Computed values

Compound & Symmetry & System & Functional & Result \\
\hline
aluminium oxide hydroxide (AlO(OH)) & P21 & - & r2SCAN+rVV10 & exfoliation energy 29.0 meV/Å² \\
LuOCl & R-3m & orbitals: Cl Lu O & r2SCAN+D4 & exfoliation energy 10.0 meV/Å²; share of Cl s at the top of a free layer's filled states 0.0 %; share of Cl p at the top of a free layer's filled states 37 %; share of Lu s at the top of a free layer's filled states 0.0 %; share of Lu d at the top of a free layer's filled states 1 %; share of Lu f at the top of a free layer's filled states 8 % \\
GeS2 & P42/nmc & - & rev-vdW-DF2 & exfoliation energy 18.7 meV/Å² \\
TlAuO & Fmmm & - & rev-vdW-DF2 & exfoliation energy 25.4 meV/Å² \\
BOF & Pca21 & - & r2SCAN+D4 & exfoliation energy 10.2 meV/Å² \\
Na(HF)2F·H2O & C2221 & orbitals: F H Na O & r2SCAN+rVV10 & exfoliation energy 12.7 meV/Å²; share of F s at the top of a free layer's filled states 0.0 %; share of F p at the top of a free layer's filled states 4 %; share of H s at the top of a free layer's filled states 0.0 %; share of Na s at the top of a free layer's filled states 0.0 %; share of O s at the top of a free layer's filled states 0.0 % \\
TaBS & P-3m1 & - & r2SCAN+rVV10 & exfoliation energy 23.5 meV/Å² \\
BeHCl & P21/c & - & r2SCAN+rVV10 & exfoliation energy 11.3 meV/Å² \\
GeNCl & Pca21 & - & rev-vdW-DF2 & exfoliation energy 10.8 meV/Å² \\
VNBr2 & C2/m & - & r2SCAN+rVV10 & exfoliation energy 14.3 meV/Å² \\
CuPtTe2Cl & P3m1 & - & r2SCAN+rVV10 & exfoliation energy 21.5 meV/Å² \\
PbSn2IF5 & Cm & - & optB86b-vdW & exfoliation energy 25.2 meV/Å² \\
platinum(IV) selenide (PtSe2) & P21/c & - & r2SCAN+D4 & exfoliation energy 23.8 meV/Å² \\
BeGeF4 & P21 & - & r2SCAN+rVV10 & exfoliation energy 33.7 meV/Å² \\
CdI2-type stannic selenide & - & - & r2SCAN+rVV10 & exfoliation energy 16.7 meV/Å² \\
TaHS2 & P3m1 & - & DFT (PBE) & exfoliation energy 37.5 meV/Å² \\
lepidocrocite (iron(III) oxyhydroxide) & Cmc21 & - & r2SCAN+rVV10 & exfoliation energy 56.8 meV/Å² \\
AlSbO3 & R-3 & - & optB86b-vdW & exfoliation energy 16.0 meV/Å² \\
mercury gallium telluride (HgGa2Te4) & I-42m & - & r2SCAN+rVV10 & exfoliation energy 20.5 meV/Å² \\
anhydrous lithium hydroxide (LiOH) & P4/nmm & - & rev-vdW-DF2 & exfoliation energy 15.1 meV/Å² \\
AlOCl & Pmmn & - & vdW-DF-cx & exfoliation energy 15.2 meV/Å² \\
niobium dioxide bromide (NbO2Br) & Ama2 & - & r2SCAN+rVV10 & exfoliation energy 15.5 meV/Å²; depth of a free layer's lowest empty level below the vacuum's 5.50 eV \\
Ag2CuNbSe4 & I222 & - & vdW-DF-cx & exfoliation energy 22.6 meV/Å² \\
alpha-caustic soda & Cmcm & - & r2SCAN+rVV10 & exfoliation energy 19.3 meV/Å² \\